CoSi2, (110)-oriented slab, around 8 angstroms thick, outermost silicon swapped out for copper by DFT-LDA → density of states within about 0.2 eV of the Fermi level 0.787 states/eV per atom, largest spin moment on one atom 0.001 μB
AgCu2Sn [Cmcm] by BLYP (remark: doubtful) → density of states within about 0.2 eV of the Fermi level 0.267 states/eV per atom
In, (0001) film, about 14 Å thick, with Bi for the outermost In by DFT (PBE) → density of states within about 0.2 eV of the Fermi level 0.614 states/eV per atom
CrB-type YGe [Cmcm] by SCAN → density of states within about 0.2 eV of the Fermi level 0.473 states/eV per atom, mean Fermi velocity 4.871 10⁵ m/s
NbPSe [Immm], (100) surface plane, d_slab = 6.9 Å by DFT (PBEsol) → density of states within about 0.2 eV of the Fermi level 0.606 states/eV per atom
ZrTiSe4 [P2/m], two-dimensional (2D) nanosheet, 4 layers thick by r2SCAN+D3(BJ) (remark: doubtful) → density of states within about 0.2 eV of the Fermi level 0.115 states/eV per atom
InGaNSb [P3m1] by RPBE+D3 → density of states within about 0.2 eV of the Fermi level 0.203 states/eV per atom
NiAl [R-3m], (10-10) surface, 3.9 Å film by r2SCAN meta-GGA → density of states within about 0.2 eV of the Fermi level 0.652 states/eV per atom
MnTe2, (001)-oriented slab, around 8 angstroms thick, outermost manganese swapped out for chromium by r2SCAN meta-GGA → density of states within about 0.2 eV of the Fermi level 0.459 states/eV per atom, spin polarisation near the Fermi level 75.40 %, largest spin moment on one atom 3.487 μB
TiCoSi [Pnma], (001) surface plane, d_slab = 13.8 Å by DFT (PBEsol) → density of states within about 0.2 eV of the Fermi level 1.045 states/eV per atom
LaSn2 [Cmmm], (100) surface plane, d_slab = 6.8 Å by DFT (PBEsol) → density of states within about 0.2 eV of the Fermi level 0.942 states/eV per atom
TiNbC [P3m1], (11-20) surface plane, d_slab = 6.1 Å by r2SCAN meta-GGA → density of states within about 0.2 eV of the Fermi level 0.781 states/eV per atom